Calculated properties

Within optB88-vdW, Cd2ZnSeTe2 (100) (I-4m2) (8.8 Å thick film) is found to have an E_surf of 0.36 J m⁻².

CoAl2Si2 (010) (C2/m) (7.3 Å thick film) was studied in vdW-DF3-opt1 (remark: doubtful: it includes the strain energy of another functional's geometry), where its E_surf equals 1.49 J m⁻².